{"formula": "LaCoZn2", "sg": "#63", "case": "(100) facet, outermost layer LaCoZn2, subsurface LaCoZn2", "xc": "DFT (r2SCAN)", "work function [eV]": 3.37}